- TiWMoNi (space group F-43m): PBEsol volume 14 Å³/atom